With r2SCAN meta-GGA, we obtain for Cd1 Ga1 In1 Se2 Te2 (C2) an atomic volume of 31.5 A^3/atom. With DFT (PBEsol), we obtain for As3 Au4 Ba2 Ca2 P1 (Cm) an atomic volume of 23.6 A^3/atom.